Simulation summary

| formula | space group | system | functional | distance between the B-As neighbours that the load stretches most (at 10% biaxial strain) [Å] | distance between the B-As neighbours that the load stretches most (at 12% biaxial strain) [Å] | distance between the B-As neighbours that the load stretches most (at 14% biaxial strain) [Å] | distance between the B-As neighbours that the load stretches most (at 16% biaxial strain) [Å] | distance between the B-As neighbours that the load stretches most (at 18% biaxial strain) [Å] | distance between the B-As neighbours that the load stretches most (at 20% biaxial strain) [Å] |
|---|---|---|---|---|---|---|---|---|---|
| BAs | F-43m, #216 | (110) biaxial tension, equal in-plane strains, zero out-of-plane normal stress | r2SCAN meta-GGA | 2.279 | 2.328 | 2.379 | 2.435 | 2.493 | 2.558 |